First-principles data

Hf atom occupying an Ta site in amorphous Ru₃₇Ta₃₇N₂₆, site-averaged | r²SCAN (remark: a learned potential made the glass) | Bader charge of Hf: 1.92 e | Bader volume of Hf: 12.2 Å³ | magnetic moment of Hf: 0 μB | distance from Hf to its nearest atom: 2.12 Å
monoclinic zirconium(IV) oxide (P2₁/c, #14), Hf-Mg pair (Hf_Zr–Mg_Zr), charge -2, atom: Hf with 7 O at 2.08 to 2.27 Å, part of the defect | r²SCAN | Bader charge of Hf (ground state): 2.65 e
OH-terminated amorphous HfO₂ (6.7 OH nm⁻²), Hf atom (in C4H12HfN2; bonded to 2 N, and to 4 O of the surface) of the adsorbed product of the step O-H* + O-Hf(NMe2)3* → (O)2Hf(NMe2)2* + HNMe2 (earlier: Hf(NMe2)4 binds at O-H and loses NMe2 as HNMe2), areal coverage of 0.84 per square nanometer | r2SCAN on r2SCAN+rVV10 geometries (remark: one small patch, and a learned potential made the glass; the product may have lower forms) | Bader charge of Hf (ground state): 2.51 e | Bader charge of Hf (with the core hole, counting its charge): 2.58 e | adsorbate's gain of Bader electrons with the core hole (which overstates the charge transfer): 0.49
diamond(111), with one H on each top C atom, Hf atom (in Cl3Hf; bonded to 3 Cl, and to C of the surface) of the adsorbed product of the step C-H* + HfCl4 → C-HfCl3* + HCl, coverage 1.14 per nm² | r2SCAN on r2SCAN+rVV10 geometries (remark: the product may have lower forms) | Bader charge of Hf (ground state): 2.26 e